Simulation summary

Crystal & Symmetry & Method & Energy of mixing from GeSn3Si2N8 and GeHf3Si2N8 in the Pm structure [meV/atom] \\
\hline
monoclinic ordered Ge0.5Sn0.5SiHfN4 & Pm, monoclinic & DFT (PBEsol) & -7.035 \\